Calculated properties

monoclinic C4Ta3Zr (space group C2/m), -1.6% strain applied along the [100] axis / PET-OMAD-S (machine-learned potential) / volume: 11.2 Å³ per atom
tetragonal Co6SeSnTe (space group I4mm), ferromagnetically ordered / DFT-r2SCAN (remark: doubtful) / volume: 14.6 Å³ per atom
VPt2S2Se4 (space group P-3m1), spins alternating (0001) planes / rev-vdW-DF2 / volume: 19.9 Å³ per atom
CrHfTaC3 (space group Imm2) / SevenNet-0 (machine-learned potential) / volume: 11.0 Å³ per atom